First-principles data

* alpha-cristobalite SiO2 (101) surface carrying 4.9 × 10¹⁴ single silanols/cm², band of the Si-O stretch of OH bonded to Si (mixed with the bend of OH bonded to Si; motion of the slab's own bonds; the higher in wavenumber of 2 such; 4 modes per cell), slab model with a cell area of 1.6 nm²: rev-vdW-DF2 ⟨d⟩ of the stretching bonds 1.644 Å